First-principles data

| Crystal | Case | Functional | Remark | Electronic reaction energy [eV] | Reaction free energy with each gas at 1 bar (200 °C) [eV] | Reaction free energy with each gas at 1 bar (300 °C) [eV] | Reaction free energy with each gas at 1 bar (400 °C) [eV] |
|---|---|---|---|---|---|---|---|
| reaction Rh(Me-amd)(CO)2(g) + 5/4 O2(g) → Rh(s) + 2 HCN(g) + 3 CO(g) + CH4(g) + 3/2 H2O(g) | Me-amd: N,N'-dimethylacetamidinate | RPBE//rev-vdW-DF2 | this method missed its lab check, putting depositions too far uphill | -1.16 | -5.21 | -5.96 | -6.71 |
| reaction MoH2Cp2(g) + 7 CH3OH(g) → Mo(s) + 7 CO(g) + 10 CH4(g) | - | r²SCAN+rVV10//rev-vdW-DF2 | this method missed its lab check, putting depositions too far uphill | -0.63 | -7.49 | -8.74 | -9.98 |
| reaction Ni(acac)2(g) + 2 SiH4(g) → NiSi2(s) + 2 CH3C(O)CHCCH2(g) + 3 H2(g) + 2 H2O(g) | acac: acetylacetonate | rev-vdW-DF2 | this method missed its lab check, putting depositions too far uphill | 1.96 | -1.16 | -1.77 | -2.39 |
| reaction RuCp2(g) + 10 NH3(g) → Ru(s) + 10 HCN(g) + 15 H2(g) | - | rev-vdW-DF2 | this method missed its lab check, putting depositions too far uphill | 20.14 | 7.54 | 5.63 | 3.69 |